Calculated properties

According to r²SCAN+rVV10, XeF2 on the monoclinic HfO2(-111) facet, hydroxylated with 2.3 terminal and 2.3 bridging OH per nm² and carrying 2.3 H2O per nm² (undissociated, 0.76 molecules/nm²) (remark: at best metastable, as a reacted form is lower in r2SCAN+rVV10) has an E_def(surface) of 0.05 eV, an adsorbate strain energy (distortion/interaction analysis) of 0.01 eV, a ΔE_int of the deformed adsorbate and slab of -0.65 eV, a dispersion component of the adsorption energy from the nonlocal correlation functional of -0.25 eV, a zero-point energy change upon adsorption (ΔZPE) of 0.01 eV and a top harmonic vibrational wavenumber of the adsorbate of 517 cm⁻¹. According to RPBE, S at the symmetric [1-210] tilt grain boundary with (10-11) boundary plane in hcp Ru (area per solute atom of 0.66 nm²) (remark: the same calculation in r2SCAN missed its lab check) has an energy change on moving the solute from a substitutional site in bulk Ru to the most stable segregation site of -0.96 eV.